Simulation summary

OsSi (Pm-3m) by r²SCAN -> states at Fermi level with spin-orbit coupling 0.12 per eV per atom, cohesive energy with spin-orbit coupling 6.54 eV/atom
RbNaSe3 (Cmc21) by r²SCAN -> r2SCAN gap without the coupling 1.18 eV
AgAlF$_{6}$K (C2, no. 5) by r²SCAN -> mean Bader basin volume (K) 20.5 Å³, mean Bader basin volume (Ag) 16.3 Å³, mean Bader basin volume (Al) 3.0 Å³, mean Bader basin volume (F) 15.9 Å³
BaSr2Ga2Si2 (Immm) by r²SCAN -> interband ε2 (3 eV) 12, interband ε2 (5 eV) 7.1